Q: What does r2SCAN ΔSCF on r2SCAN+rVV10 geometries give for a surface Mo atom (bonded to 10 Mo, and to C and Al of the adsorbate; 0.1 Å above the adsorbate-free surface's top heavy atom) beside the adsorbed product of the step AlMe* → Al* + Me* (earlier: AlMe3 monomer dissociates at its bond to Me, then the fragment gives Me to the face) on clean Mo(110) (adsorbed at a surface density of 0.89 × 10¹⁴ per cm²) (remark: its lab check passed, but had no case like this; the product may have lower forms)?
A: The binding energy of the Mo 3d5/2 photoemission line (zero at the Fermi level, calibrated using one measured line) is 227.84 eV, the binding energy offset of the molybdenum 3d5/2 photoemission peak from the substrate's own peak is -0.05 eV, the initial-state contribution to the Mo 3d5/2 core-level shift relative to the substrate peak is 0.05 eV and the ΔBE_final(Mo 3d5/2) vs. substrate peak is -0.10 eV.